Simulation summary

* InGaPSb [P3m1], (11-20) slab, 6.3 Å thick film: DFT-LDA ionization potential 5.24 eV
* RbNaClI [P4mm], (110) slab, 12.9 Å thick film: DFT (PBEsol) ionization potential 5.75 eV
* zirconium(IV) oxide, (100) film, t ≈ 8 Å, outermost O atoms replaced with Se: DFT (PBE) ionization potential 6.50 eV
* indium mononitride, (10-10) slab, 9.2 Å thick film: DFT (PBEsol) ionization potential 5.19 eV
* trigonal Te [P3121], (0001) surface, 11.9 Å film: DFT (PBEsol) ionization potential 5.23 eV [experiment: Te (P3121): ionisation energy = 4.9 eV (photoemission threshold)]
* WZ aluminium arsenide, (11-20) slab, 6.1 Å thick film: DFT (PBE) ionization potential 5.44 eV [experiment: AlAs (F-43m): ionisation energy = 6 eV]
* ordered CdS0.5Se0.5 [P4/mmm], (110) slab, 11.1 Å thick film: DFT (PBEsol) ionization potential 5.25 eV
* Hf2Zr2S5Se3, sheet: DFT (PBE) ionization potential 5.83 eV
* Al3P2As [P3m1], (11-20) surface, 5.9 Å film: DFT (PBEsol) ionization potential 5.50 eV
* LaOBiS2 [P4/nmm], sheet, 1 layer: PBE+D3(BJ) ionization potential 5.16 eV
* ordered Mg0.5Zn0.5O [R3m], (11-20) slab, 9.7 Å thick film: DFT (PBEsol) ionization potential 5.56 eV
* GaAl2Sb2As [Imm2], (100) slab, 8.6 Å thick film: DFT (PBE) ionization potential 4.93 eV
* In2CTe [R3m], (11-20) slab, 5.9 Å thick film: DFT (PBEsol) ionization potential 4.65 eV
* BiCuSeO [P4/nmm], (100) slab, 7.8 Å thick film: DFT (PBEsol) ionization potential 4.24 eV
* paratellurite (tellurium(IV) oxide), (001) slab, 9.3 Å thick film: DFT (PBEsol) ionization potential 5.30 eV
* indium(II) telluride, neutral vacant tellurium site in a sheet, cell size N_atoms = 36: PBE0@PBE (remark: doubtful) ionization potential 5.85 eV